We ran hybrid DFT (HSE06) on a regular Si-Si bond with added 2 H near the interface of SiO2 on Si0.75Ge0.25(001) strained to Si (1.6 Å from interface 1 on the Si0.75Ge0.25 side) (remark: one site in one model; the defect moves or rebonds away from this site; its depth differs with its charge; not checked against measurements) and found that its total energy gain from adding 2 free H atoms, charge state +1 throughout is 4.75 eV.